tetragonal TaO2 in I41/a, #88 | r²SCAN | avg. Bader vol. (Ta) 10.3 Å^3 | avg. Bader vol. (O) 12.3 Å^3
monoclinic C3H5N2O4PZn in P21/c, #14 | r2SCAN+rVV10 | avg. Bader vol. (Zn) 11.0 Å^3 | avg. Bader vol. (C) 10.6 Å^3 | avg. Bader vol. (P) 2.8 Å^3 | avg. Bader vol. (O) 17.1 Å^3 | avg. Bader vol. (N) 14.6 Å^3 | avg. Bader vol. (H) 4.3 Å^3
orthorhombic Ni5FeO4(BO3)2 in Pmc21, #26 | r2SCAN+U | avg. Bader vol. (Ni) 8.4 Å^3 | avg. Bader vol. (Fe) 7.5 Å^3 | avg. Bader vol. (B) 1.5 Å^3 | avg. Bader vol. (O) 11.4 Å^3
Zr2Al3Si2 in C2/m | r²SCAN | avg. Bader vol. (Zr) 15.2 Å^3 | avg. Bader vol. (Al) 13.4 Å^3 | avg. Bader vol. (Si) 23.1 Å^3
AgC2N3 in Pnma | r2SCAN+rVV10 | avg. Bader vol. (Ag) 19.4 Å^3 | avg. Bader vol. (C) 6.7 Å^3 | avg. Bader vol. (N) 16.5 Å^3
rhombohedral Mg2In3CrS8 in R-3m, #166 | r²SCAN | avg. Bader vol. (Mg) 6.7 Å^3 | avg. Bader vol. (In) 14.8 Å^3 | avg. Bader vol. (Cr) 10.2 Å^3 | avg. Bader vol. (S) 29.3 Å^3
triclinic ordered LaSe1.75S0.25 in P1, #1 | r2SCAN+rVV10 | avg. Bader vol. (La) 20.8 Å^3 | avg. Bader vol. (Se) 27.8 Å^3 | avg. Bader vol. (S) 28.8 Å^3
orthorhombic ordered Rb0.25K0.5Li0.25H in Cmcm, #63 | r²SCAN | avg. Bader vol. (Rb) 32.1 Å^3 | avg. Bader vol. (K) 23.1 Å^3 | avg. Bader vol. (Li) 4.3 Å^3 | avg. Bader vol. (H) 20.6 Å^3